DFT results

Task: estimate the optB88-vdW result for TiHf2O6 (space group C222, orthorhombic).
Answer: energy of formation -3.39 eV per atom